Computed values

When the reaction O-H* + SiMe3(NMe2) → O-SiMe3* + HNMe2 (SiMe3(NMe2) = (dimethylamino)trimethylsilane) on hydroxylated hexagonal La2O3(0001), with 10.0 OH per nm² (1.20 nm² cell, gas at 10 Pa) is calculated with transition-state theory on r²SCAN+rVV10 (remark: not checked against measurements; the slab has a lower form; the surface has many forms, and lower ones may exist), the Arrhenius activation energy for product desorption into the gas phase at 250 °C is 0.55 eV, the log10 of the prefactor of desorption of the gaseous product in s⁻¹ at 250 °C is 16.3 and the log10 of the desorption rate constant of the gaseous product in s⁻¹ at 250 °C is 10.9.